Al–I bond cleavage in Al(N(CH3)2)I2* to give Al(N(CH3)2)I* and I* on the Al-terminated γ-TiAl(110) surface by rev-vdW-DF2 (remark: this method missed its lab check) => activation barrier from the adsorbed reactant 0.05 eV, energy of the transition state relative to the gas-phase reactant -2.57 eV
reaction MoH2(cyclo[CCHCHCHCH])(Cp)* → MoH2(Cp)* + cyclo[CCHCHCHCH]* on Mo(111) by r2SCAN+rVV10//rev-vdW-DF2 (remark: the same calculation in rev-vdW-DF2 missed its lab check) => activation barrier from the adsorbed reactant 0.58 eV
the reaction SiICH3* → SiCH3* + I* on Si-terminated tetragonal MoSi2(112) by optB88-vdW//rev-vdW-DF2 (remark: the same calculation in rev-vdW-DF2 missed its lab check; the saddle is mainly another motion than the bond's breaking) => activation barrier from the adsorbed reactant 0.14 eV
reaction Ru(C2H5)Cp(CO)2* → Ru(C2H4)Cp(CO)2* + H* on Ru(0001) precovered with 10.1 H per nm², 1.59 nm² surface supercell by rev-vdW-DF2 (remark: this method missed its lab check on clean surfaces' barriers; the search may have missed a lower arrangement of the layer) => activation barrier from the adsorbed reactant 0.79 eV, energy of the transition state relative to the gas-phase reactant -1.67 eV, energy of the transition state less that on the clean surface, both relative to the gas 0.44 eV